Calculated properties

compound	case	method	remark	result
4H-silicon carbide	complex formed by a Si-on-C antisite defect and a Si-on-C antisite defect (Si_C–Si_C), 4H polytype, charge +1, Cs symmetry, local vibrational mode: the highest of 3, in a phonon gap	DFT (r2SCAN)	its lab check passed, but had no case like this	mode frequency (harmonic) 678 cm^-1; wavenumber ν̃ in the harmonic approximation (Si-30 replacing Si-28 on the defect's Si site) 674 cm^-1
(0001)-oriented β-Si3N4 with 6.0 NH2 and 6.0 NH surface species per nm²	band of the scissor of NH2 bonded to Si (2 modes per cell) at the reacting site after the step N-H* + Ru(EtCp)(dmpd) → N-Ru(EtCp)* + Hdmpd (dmpd = 2,4-dimethylpentadienyl), 1.5 nm² surface cell	DFT-PBEsol	such values missed their lab check in r2SCAN+rVV10; the product may have lower forms	ω_harm (intensity-weighted mean) 1406 cm^-1